First-principles data

gaseous Zr(MeCp)Me(OMe), name: methoxo(methyl)(methylcyclopentadienyl)zirconium / ωB97M-V//ωB97X-D3(BJ) (remark: not checked against measurements) / vertical ionisation energy (VIE) 5.88 eV / IP_ad 5.76 eV / EA_v 0.05 eV / electron affinity E(optimized neutral) − E(optimized anion) 0.16 eV / vertical detachment energy of the anion 0.21 eV
gaseous Hf(NMe2)(OH)2, name: (dimethylamido)dihydroxohafnium / CCSD(T)//ωB97X-D3(BJ) (remark: not checked against measurements) / vertical ionisation energy (VIE) 6.12 eV / IP_ad 5.98 eV / EA_v 0.38 eV / electron affinity E(optimized neutral) − E(optimized anion) 0.47 eV / vertical detachment energy of the anion 0.91 eV